Calculations on Mo3W4 (Fmm2, no. 42) (-2% [010] uniaxial strain) with PBEsol yield a distance from W to its farthest first-shell neighbor of 2.755 Å and a mean strain normal to the load axis of 0.631 %.

With r2SCAN, we obtain for WHfO4 (Cmmm, no. 65) (biaxial ε_∥ = -1.5%, (001) plane) a distance from W to its farthest first-shell neighbor of 2.050 Å and an ε_zz (z normal to the (001) plane) of 1.837 %.

With PBE, we obtain for WTiO5 (Pmc2_1, no. 26) a distance from W to its farthest first-shell neighbor of 1.945 Å.

With PBEsol, we obtain for ordered W0.5Mo0.5O3 (Pmm2, no. 25) (biaxial ε_∥ = -1.5%, (001) plane) a distance from W to its farthest first-shell neighbor of 1.883 Å and an ε_zz (z normal to the (001) plane) of 1.512 %.

Calculations on Mo4W3 (Fmmm, no. 69) with PBE yield a distance from W to its farthest first-shell neighbor of 2.761 Å.

Calculations on WMoTe4 (Cm) (+1% biaxial strain in the (100) plane) with rev-vdW-DF2 yield a distance from W to its farthest first-shell neighbor of 2.750 Å and an ε_zz (z normal to the (100) plane) of -0.741 %.

With PBE+D3(BJ), we obtain for ordered WS0.5Se1.5 (Pmn2_1, no. 31) (biaxial ε_∥ = -0.75%, (001) plane) a distance from W to its farthest first-shell neighbor of 2.535 Å and an ε_zz (z normal to the (001) plane) of 0.289 %.

Calculations on HfWSiPd (Pmmm, no. 47) (under an applied pressure of 5 GPa) with PBE yield a distance from W to its farthest first-shell neighbor of 3.019 Å and a volume strain ε_V of -2.533 %.